DFT results

We ran RPBE-D3//r2SCAN+rVV10 on OH/NiO(100), clean surface (coverage 0.73 per nm², intact) (remark: not checked against measurements; the gap nearly closes, so it's sensitive to the cell and method; no Hubbard U) and found that its E_slab+ads − E_slab − E_ads,free is -2.23 eV.
We ran rev-vdW-DF2 on CH3CH(CH3)OH on (CH3)3CN-precovered Mo(110) (2.9 (CH3)3CN/nm²) (1.75 nm² cell) (remark: this method missed its lab check on clean surfaces) and found that its chemisorption or physisorption energy (negative if bound) is -0.46 eV.
When CF4 adsorbed on the Ir (100) facet is calculated with RPBE//rev-vdW-DF2 (remark: the same calculation in rev-vdW-DF2 missed its lab check), the chemisorption or physisorption energy (negative if bound) is 0.08 eV and the formation energy taking HF(g), CH4(g) and H2(g) as reference states is 3.05 eV.
When adsorbed Si3H8 on tetragonal MoSi2(112) (Si termination, 8.1 Cl/nm² preadsorbed) (1.24 nm² cell) is calculated with optB88-vdW//rev-vdW-DF2 (remark: the same calculation in rev-vdW-DF2 missed its lab check on clean surfaces; the surface itself rearranges; the layer has a lower arrangement that the search missed; may include a further rebuilding of the surface), the chemisorption or physisorption energy (negative if bound) is -0.67 eV and the weakening of adsorption relative to the clean surface (positive if weaker) is -0.03 eV.
When 1,3-cyclohexadiene on CO-precovered Ru(0001), 7.9 CO per nm² (1.02 nm² cell, chd: 1,3-cyclohexadiene) is calculated with optB88-vdW//rev-vdW-DF2 (remark: the same calculation in rev-vdW-DF2 missed its lab check on clean surfaces), the chemisorption or physisorption energy (negative if bound) is -1.39 eV and the weakening of adsorption relative to the clean surface (positive if weaker) is 0.90 eV.
We ran r2SCAN+rVV10//rev-vdW-DF2 on SiH3N(CH3)2 adsorbed on Si-terminated C54-TiSi2(111) precovered with 3.7 N(CH3)2 per nm² (1.36 nm² cell) (remark: the same calculation in rev-vdW-DF2 missed its lab check on clean surfaces; an adsorbed state may be short-lived; it may split as it lands) and found that its chemisorption or physisorption energy (negative if bound) is -0.43 eV.
When CH3OH* on Rh(111) bearing 2.5 pre-adsorbed N,N′-dimethylacetamidinate (Me-amd) ligands per nm² (1.57 nm² cell, Me-amd: N,N'-dimethylacetamidinate) is calculated with optB88-vdW//rev-vdW-DF2 (remark: the same calculation in rev-vdW-DF2 missed its lab check on clean surfaces), the chemisorption or physisorption energy (negative if bound) is -0.84 eV.
We ran optB88-vdW//rev-vdW-DF2 on Cl* on Si-terminated NiSi2(111) with N(CH3)2* preadsorbed at a coverage of 3.5 nm⁻² (1.15 nm² cell) (remark: the same calculation in rev-vdW-DF2 missed its lab check on clean surfaces) and found that its chemisorption or physisorption energy (negative if bound) is -3.46 eV and its weakening of adsorption relative to the clean surface (positive if weaker) is 0.11 eV.
When Co(acac)3 adsorbed on Co/Si-terminated CoSi(100) precovered with 2.6 CH3 per nm² (1.56 nm² cell, acac: acetylacetonate) is calculated with rev-vdW-DF2 (remark: this method missed its lab check on clean surfaces), the chemisorption or physisorption energy (negative if bound) is -1.84 eV and the weakening of adsorption relative to the clean surface (positive if weaker) is 0.32 eV.
We ran r2SCAN+rVV10//rev-vdW-DF2 on the SiH3N(CH3)2 adsorbate on the Si termination of TaSi2(10-12) with an existing CH3 adlayer (7.9 CH3 nm⁻²) (1.53 nm² cell) (remark: the same calculation in rev-vdW-DF2 missed its lab check on clean surfaces; the surface itself rearranges; an adsorbed state may be short-lived; it may split as it lands; the layer has a lower arrangement that the search missed) and found that its chemisorption or physisorption energy (negative if bound) is -0.49 eV.
When Ta(NtBu)(NEt2)3 adsorbed on bare rutile TiO2(110) (coverage 0.65 per nm², intact) is calculated with ωB97M-V//r2SCAN+rVV10 (remark: not checked against measurements; depends on the slab's thickness; at best metastable, as a reacted form is lower in r2SCAN+rVV10), the E_slab+ads − E_slab − E_ads,free is -1.57 eV.
We ran r2SCAN+rVV10//rev-vdW-DF2 on Si3H8 adsorbed on Si-terminated tetragonal WSi2(112) precovered with 14.5 Si per nm² (1.24 nm² cell) (remark: the same calculation in rev-vdW-DF2 missed its lab check on clean surfaces; the surface itself rearranges; the layer rearranges into a lower form than its reference; an adsorbed state may be short-lived; the search may have missed a lower arrangement of the layer) and found that its chemisorption or physisorption energy (negative if bound) is -0.80 eV and its weakening of adsorption relative to the clean surface (positive if weaker) is -0.28 eV.
When Sc(N(CH3)2)3 adsorbed on Al/Sc-terminated Al3Sc(111) precovered with 5.4 C2H5 per nm² (2.03 nm² cell) is calculated with RPBE//rev-vdW-DF2 (remark: the same calculation in rev-vdW-DF2 missed its lab check on clean surfaces), the chemisorption or physisorption energy (negative if bound) is 0.34 eV.
When SiCl3CH3 adsorbed on Si/Ti-terminated Ti5Si3(0001) is calculated with rev-vdW-DF2 (remark: this method missed its lab check; the program warned about an electronic state), the chemisorption or physisorption energy (negative if bound) is -1.04 eV and the formation energy referenced to gas-phase CH4, SiH4, HCl and H2 is -3.42 eV.
We ran HSE06-D3//r2SCAN+rVV10 on OH/GaP(110), clean surface (coverage 0.80 per nm², intact) (remark: the same calculation in r2SCAN+rVV10 missed its lab check) and found that its E_slab+ads − E_slab − E_ads,free is -2.38 eV.
When SiMe3Cl adsorbed on Si(111), with one OH on each top Si atom (coverage 0.87 per nm², intact) is calculated with rev-vdW-DF2//r2SCAN+rVV10 (remark: not checked against measurements; an idealized termination), the E_slab+ads − E_slab − E_ads,free is -0.40 eV.
When acetylacetone (enol) adsorbed on β-Si3N4(0001) with 6.0 Si-H and 6.0 NH per nm² (coverage 0.67 per nm², intact) is calculated with rev-vdW-DF2//r2SCAN+rVV10 (remark: not checked against measurements), the E_slab+ads − E_slab − E_ads,free is -0.52 eV.
When the NbF5 adsorbate on the Si termination of NbSi2(10-12) with an existing CH3 adlayer (6.5 CH3 nm⁻²) (1.53 nm² cell) is calculated with r2SCAN+rVV10//rev-vdW-DF2 (remark: the same calculation in rev-vdW-DF2 missed its lab check on clean surfaces; the surface itself rearranges; an adsorbed state may be short-lived; may include a further rebuilding of the surface), the chemisorption or physisorption energy (negative if bound) is -0.55 eV.
When Al(CH3CH(CH2)CH3)F2 adsorbed on Al-terminated D0₂₃-ZrAl3(110) is calculated with rev-vdW-DF2 (remark: this method missed its lab check), the chemisorption or physisorption energy (negative if bound) is -2.16 eV and the formation energy taking Al(s), CH4(g), HF(g) and H2(g) as the reference states is -2.28 eV.
When PH3-adsorbed fluorinated α-Al2O3(0001) slab with 5.1 terminal and 5.1 bridging F per nm² (coverage 0.73 per nm², intact) is calculated with r2SCAN+rVV10 (remark: not checked against measurements), the E_slab+ads − E_slab − E_ads,free is -0.75 eV.
When SiH2I2 adsorbed on Si-terminated IrSi(011) (axes b < a < c) precovered with 8.9 Cl per nm² (1.57 nm² cell) is calculated with rev-vdW-DF2 (remark: this method missed its lab check on clean surfaces; it may split as it lands), the chemisorption or physisorption energy (negative if bound) is -0.42 eV.
We ran rev-vdW-DF2 on adsorbed cyclo-CH(CH3)CH2CH2CH2CH2 on the Si-terminated (210) surface of HfSi (indexed with b < c < a) (remark: this method missed its lab check) and found that its chemisorption or physisorption energy (negative if bound) is -0.67 eV and its formation energy referenced to gas-phase CH4 and H2 is 3.34 eV.
When SiBr3CH3/ZrSi2(021) (c < a < b setting, Si-terminated) is calculated with optB88-vdW//rev-vdW-DF2 (remark: the same calculation in rev-vdW-DF2 missed its lab check), the chemisorption or physisorption energy (negative if bound) is -0.62 eV and the formation energy referenced to gas-phase CH4, SiH4, HBr and H2 is -2.94 eV.
When ZrCp(NMe2)3 adsorbed on α-cristobalite SiO2(101) with 4.9 F per nm² (coverage 0.61 per nm², intact) is calculated with rev-vdW-DF2//r2SCAN+rVV10 (remark: not checked against measurements; at best metastable, as a reacted form is lower in r2SCAN+rVV10), the E_slab+ads − E_slab − E_ads,free is -0.52 eV.
When HNMe2 adsorbed on Ge(110), with one H on each top Ge atom (coverage 0.74 per nm², intact) is calculated with r2SCAN+rVV10 (remark: not checked against measurements), the E_slab+ads − E_slab − E_ads,free is -0.32 eV.
We ran rev-vdW-DF2//r2SCAN+rVV10 on octafluorocyclobutane adsorbed on fluorinated β-Ga2O3(010), with 2.9 terminal F and 8.7 bridging F per nm² (coverage 0.73 per nm², intact) (remark: not checked against measurements; the surface is metastable, as it has a lower form) and found that its E_slab+ads − E_slab − E_ads,free is -0.44 eV.
When Al(iPr-amd)(C2H5)2 adsorbed on Al-terminated Ni2Al3(10-11) (iPr-amd: N,N'-diisopropylacetamidinate) is calculated with rev-vdW-DF2 (remark: this method missed its lab check; some starts fell apart, so it may be short-lived), the chemisorption or physisorption energy (negative if bound) is -1.77 eV and the formation energy taking Al(s), CH4(g), NH3(g) and H2(g) as the reference states is 6.45 eV.
We ran rev-vdW-DF2//r2SCAN+rVV10 on GeH4 adsorbate on bixbyite Y2O3(111) bearing 3.1 bridging F per nm² from fluorination (coverage 0.52 per nm², intact) (remark: not checked against measurements) and found that its E_slab+ads − E_slab − E_ads,free is -0.40 eV.
When SiH2(NEt2)2 adsorbed on bare GaN(10-10) (coverage 0.55 per nm², intact) is calculated with r2SCAN+rVV10 (remark: not checked against measurements; partly dissociated, with a bond stretched by over 18%), the E_slab+ads − E_slab − E_ads,free is -3.84 eV.
We ran RPBE-D3//r2SCAN+rVV10 on SiH3(NMe2) adsorbed on hydroxylated MgO(111), with 13.1 bridging OH per nm² (coverage 1.09 per nm², intact) (remark: not checked against measurements) and found that its E_slab+ads − E_slab − E_ads,free is -0.55 eV.
We ran RPBE-D3//r2SCAN+rVV10 on trisilylamine adsorbed on hydroxylated wurtzite ZnO(0001), with 5.6 bridging OH per nm² (coverage 0.92 per nm², intact) (remark: not checked against measurements; the slab has an unscreened polarization field; at best metastable, as a reacted form is lower in r2SCAN+rVV10; a bond of the surface opens) and found that its E_slab+ads − E_slab − E_ads,free is -1.53 eV.
When adsorption structure of HfI4 on bare, non-hydroxylated m-ZrO2(-111) (coverage 0.75 per nm², intact) is calculated with ωB97M-V//r2SCAN+rVV10 (remark: not checked against measurements), the E_slab+ads − E_slab − E_ads,free is -4.27 eV.